{"formula": "monoclinic Si2B2O7", "sg": "#5", "xc": "r²SCAN", "calculated density [g/cm³]": 2.07, "formation energy with respect to competing phases [meV per atom]": 42, "cohesion energy [eV/atom]": 6.54}